Calculated properties

Zn2SnO4 (P4122) with W on 25% of the Sn sites (3.1×10²¹ cm⁻³), periodic array of neutral dopants, at the undoped r2SCAN lattice, no spin-orbit coupling | LAK on r²SCAN geometries (remark: not checked against measurements; dopant states pin the Fermi level, so the carrier count is an estimate) | calculated mean energy of the majority-spin W d level in the gap (above the valence band edge) 2.50 eV | calculated bottom of the majority-spin W d level in the gap (above the valence band edge) 2.31 eV | calculated top of the majority-spin W d level in the gap (above the valence band edge) 2.65 eV | filling of the majority-spin W d level in the gap 99 % | share on W of the majority-spin W d level in the gap 73 %